DFT results

Compound; Symmetry; observed; Theory; Result
LiSrAs; Pnma; -; HSE06 hybrid DFT; "calculated least direct gap 1.72 eV; calculated band gap with spin-orbit coupling 1.66 eV"
C3H4N4; P21/c; -; r²SCAN+rVV10; calculated least direct gap 2.35 eV
Ni2V3W(PO4)6; P1; -; r²SCAN+U; "calculated least direct gap 1.39 eV; calculated band gap with spin-orbit coupling 1.16 eV"
Ba2Bi2O5; P21/c; -; HSE06 hybrid DFT; "calculated least direct gap 3.00 eV; calculated band gap with spin-orbit coupling 2.81 eV; calculated least direct gap with spin-orbit coupling 2.87 eV"
pyrostilpnite (silver thioantimonite); -; Ag3SbS3 (R3c): band gap 1.77 eV (single crystal, thermal gap from intrinsic conductivity, conductivity vs temperature); HSE06 hybrid DFT; "calculated least direct gap 2.34 eV; calculated band gap with spin-orbit coupling 2.28 eV; calculated least direct gap with spin-orbit coupling 2.32 eV"
CdC2O2N2H6I2; P-1; -; HSE06 hybrid DFT; "calculated least direct gap 4.08 eV; calculated band gap with spin-orbit coupling 3.92 eV; calculated least direct gap with spin-orbit coupling 4.01 eV"
C7H6ClNO; P21/c; -; HSE06 hybrid DFT; "calculated least direct gap 3.99 eV; calculated band gap with spin-orbit coupling 3.99 eV"
C8H16FeN4Na2O4S2; P21/c; -; HSE06 hybrid DFT; "calculated least direct gap 5.22 eV; calculated band gap with spin-orbit coupling 5.22 eV"